DFT results

an adatom of Cu on free-standing monolayer 2H-MoSe2 / dielectric-dependent range-separated hybrid r2SCAN (remark: a charge is only barely stable) / thermodynamically stable charge state with the Fermi level at mid-gap 1 e / most positive stable charge state 1 e / lower limit of the stable charge-state range -1 e
single Se atom adsorbed on free-standing puckered GeSe monolayer / dielectric-dependent range-separated hybrid r2SCAN (remark: a charge is only barely stable) / thermodynamically stable charge state with the Fermi level at mid-gap 0.00 e / most positive stable charge state 1 e / lower limit of the stable charge-state range -2 e
P_S in free-standing monolayer 2H-WS2 / rev-vdW-DF2 / thermodynamically stable charge state with the Fermi level at mid-gap -1 e
Ba_Mo in free-standing monolayer 2H-MoS2 / rev-vdW-DF2 (remark: a further charge may be stable) / thermodynamically stable charge state with the Fermi level at mid-gap 0.00 e
single H adatom on a suspended As monolayer with the buckled hexagonal structure / HSE / thermodynamically stable charge state with the Fermi level at mid-gap 0.00 e / most positive stable charge state 1 e / lower limit of the stable charge-state range -1 e
substitutional H on the Se site in freestanding 1T-SnSe2 monolayer / dielectric-dependent range-separated hybrid r2SCAN / thermodynamically stable charge state with the Fermi level at mid-gap 1 e / most positive stable charge state 1 e / lower limit of the stable charge-state range -1 e
Li interstitial impurity inside a free-standing trigonal-prismatic (2H) MoTe2 monolayer / HSE / thermodynamically stable charge state with the Fermi level at mid-gap 0.00 e / most positive stable charge state 0.00 e / lower limit of the stable charge-state range -1 e
iodine-doped phosphorene, iodine on the phosphorus site, free-standing monolayer / r2SCAN+rVV10 / thermodynamically stable charge state with the Fermi level at mid-gap 0.00 e
Pt interstitial impurity inside a free-standing trigonal-prismatic (2H) WSe2 monolayer / dielectric-dependent range-separated hybrid r2SCAN / thermodynamically stable charge state with the Fermi level at mid-gap 0.00 e / most positive stable charge state 1 e / lower limit of the stable charge-state range -1 e
freestanding SnO monolayer with one O vacancy / HSE (remark: a further charge may be stable) / thermodynamically stable charge state with the Fermi level at mid-gap 0.00 e / most positive stable charge state 2 e / lower limit of the stable charge-state range -2 e
substitutional Ta on the Zr site in freestanding 1T-ZrSe2 monolayer / HSE (remark: a charge is only barely stable) / thermodynamically stable charge state with the Fermi level at mid-gap 1 e / most positive stable charge state 1 e / lower limit of the stable charge-state range -1 e
inner-site O_N defect in an isolated MoSi2N4 monolayer / rev-vdW-DF2 / thermodynamically stable charge state with the Fermi level at mid-gap 1 e
Cl-for-S substitution in suspended single-layer penta-PdS2 / dielectric-dependent range-separated hybrid r2SCAN / thermodynamically stable charge state with the Fermi level at mid-gap 0.00 e / most positive stable charge state 1 e / lower limit of the stable charge-state range -1 e
substitutional O on the S site in freestanding 1T-HfS2 monolayer / HSE / thermodynamically stable charge state with the Fermi level at mid-gap 0.00 e / exclusively stable charge state 0.00 e
extra O atom on the surface of free-standing pentagonal monolayer PdSe2 / HSE / thermodynamically stable charge state with the Fermi level at mid-gap 0.00 e / exclusively stable charge state 0.00 e
S-site substitutional OH in a single layer of GaS in vacuum / r2SCAN+rVV10 / thermodynamically stable charge state with the Fermi level at mid-gap 1 e
H-for-N substitution in a suspended h-BN monolayer / r2SCAN+rVV10 / thermodynamically stable charge state with the Fermi level at mid-gap 0.00 e
substitutional Cr on the Pt site in freestanding 1T-PtSe2 monolayer / HSE / thermodynamically stable charge state with the Fermi level at mid-gap -1 e / most positive stable charge state 0.00 e / lower limit of the stable charge-state range -1 e
inner-site O_N defect in an isolated WSi2N4 monolayer / HSE / thermodynamically stable charge state with the Fermi level at mid-gap 1 e / most positive stable charge state 1 e / lower limit of the stable charge-state range -1 e